Calculated properties

Calculations on a t-HfO2 (101) slab in vacuum (P42/nmc, 5 cation layers) (planes indexed in a 3.6 × 3.6 × 5.2 Å lattice, strained by -3% along both in-plane axes, bare surfaces) with r²SCAN+rVV10 (remark: not checked against measurements) yield an ECN of cation layer 1 from each surface, averaged over the two sides of 6.6, an ECN of cation layer 2 from each surface, averaged over the two sides of 7.2 and an ECN of cation layer 3 from each surface, averaged over the two sides of 7.0.